Q: What does r2SCANh give for CuMg31Ti7NbN32 (No. 1)?
A: The computed band gap is 2.11 eV.